Simulation summary

With rVV10, we obtain for GeTe5 (Cmcm) (remark: without LO-TO splitting) a highest optical phonon frequency at Γ of 143 cm^-1. With DFT-r2SCAN, we obtain for the titanium tungsten carbide Ti2W2C3 (R3m) (remark: doubtful: it includes the strain energy of another functional's geometry) a ΔH_f of -0.46 eV atom⁻¹. Calculations on the indium gallium aluminum nitride In5GaAlN7 (R3m) (uniaxially strained by -1.5% along [0001], zero transverse strain) with MS0 yield an effective mass of electrons of 0.12 m_0. With PET-MAD-S 1.6 (machine-learned potential), we obtain for Ni12AlP3 (P4/mmm) (+0.8% biaxial strain in the (100) plane) an atomic volume of 10.5 Å³/atom. With DFT-r2SCAN, we obtain for Hf3CdHg2Ga6 (C2/m) an atomic volume of 18.0 Å³/atom. With DFT-PBEsol, we obtain for TaNiGa intermetallic (P-62m) (under biaxial strain of +2% in the (0001) plane) an atomic volume of 14.1 Å³/atom. With DFT-r2SCAN, we obtain for the yttrium indium ruthenium oxide YInRu2O7 (Imma) (remark: not the ground state) a ΔH_f of -1.94 eV atom⁻¹. Calculations on the iron aluminum sulfide Fe2AlS2 (I4/mmm) (keeping the Fe2TlS2 lattice) with DFT-PBEsol yield a calculated band gap of 0.00 eV. Calculations on Ni3Li intermetallic (I4/mmm) with SevenNet-l3i5 (machine-learned potential) yield a ΔH_f of 0.00 eV atom⁻¹. Calculations on Cs2Rb2KCuSb2 (R-3m) (under biaxial strain of +2% in the (10-10) plane) with GW (G₀W₀@r²SCAN) yield a calculated band gap of 1.48 eV. Calculations on the potassium barium phosphide KBaP (F-43m) (under biaxial strain of -2.4% in the (110) plane) with GW (G₀W₀@r²SCAN) yield a calculated band gap of 2.02 eV. With r²SCAN0, we obtain for In2Ga3P4Sb (Cm) (under uniaxial strain of +2.4% in the [010] direction) a calculated smallest valence-to-conduction band gap at the same k-point of 2.308 eV.